DFT results

Crystal  Case  Theory  Remark  Initial-state energy relative to the neutral site and a free H atom [eV]  Energy of the final state relative to the neutral site alone and an isolated H atom [eV]
regular network Si-O bond near the interface of a-SiO2 with an a-Y2O3 overlayer  0.7 Å into the amorphous SiO2 from interface 1, total charge 0, reaction: among the atoms of Si-O + a free H atom, a step that breaks Y-O, Y-O and Si-O and forms Y-O, Y-O, Y-O and O-H  HISS  one path at one site in one model; an end point may not be fully relaxed; may include a change elsewhere in the stack; not checked against measurements  0.26  -0.32